Simulation summary

| Crystal | Functional | Shortest bond from adsorbate N to surface Rh [Å] | Shortest bond from adsorbate C to surface Rh [Å] | Longest N-C bond length within the adsorbate [Å] | C-C bond length within the adsorbate [Å] |
|---|---|---|---|---|---|
| NCCN adsorbed on Rh(111) | rev-vdW-DF2 | 1.98 | 2.02 | 1.33 | 1.42 |